Computed values

Crystal & System & Theory & Remark & Kinetic energy (KE) of the bombarding particle after 31.5 fs [eV] & Kinetic energy (KE) of the bombarding particle after 38.7 fs [eV] & Kinetic energy (KE) of the bombarding particle after 45.4 fs [eV] & Kinetic energy (KE) of the bombarding particle after 51.7 fs [eV] & Kinetic energy (KE) of the bombarding particle after 58.2 fs [eV] & Kinetic energy (KE) of the bombarding particle after 64.8 fs [eV] \\
\hline
clean (110) surface of tungsten & one impact of a neutral 25 eV Cl atom, normally incident, aimed 0.87 Å from a top-layer W atom and 0.84 Å from one 2.1 Å deep, substrate temperature 0 K, depths relative to the highest substrate atom, negative above it & r²SCAN molecular dynamics & one trajectory, not a mean & 14.73 & 14.61 & 17.94 & 17.94 & 17.04 & 16.29 \\